* GeSn<sub>8</sub>C (R3m): PET-OMAD-S (machine-learned potential) shear modulus (VRH average) 16.78 GPa, Hill-averaged Young's modulus 44.97 GPa, elastic stiffness c11 66.61 GPa, elastic stiffness c12 33.94 GPa, elastic stiffness c13 32.85 GPa, elastic stiffness c33 94.11 GPa
* Cs2TiF2Br2Cl2 (Fmmm): PET-MAD-S 1.6 (machine-learned potential) V/N 30.1 Å³ per atom